{"formula": "Mo2Cu3Ga8", "sg": "I-43d", "xc": "r²SCAN", "4p orbital population per Ga atom (occupied states)": 2.1, "centroid of the occupied Ga 4p PDOS (EF = 0) [eV]": -3.90}
{"formula": "Au7Al", "sg": "Fm-3m", "xc": "r²SCAN", "gold 5d density of states at the Fermi energy per eV per gold atom": 0.096, "aluminum 3p density of states at the Fermi energy per eV per aluminum atom": 0.48}
{"formula": "RbMgUCl6", "sg": "P-31c", "xc": "r2SCAN+U shifted to the HSE06 gap", "ordinary refractive index at 589 nm": 1.70, "nc(589 nm)": 1.66}
{"formula": "MgZr2", "sg": "R-3m", "xc": "r²SCAN", "imaginary part of the interband dielectric function at 3 eV": 15, "imaginary part of the interband dielectric function at 5 eV": 6.6}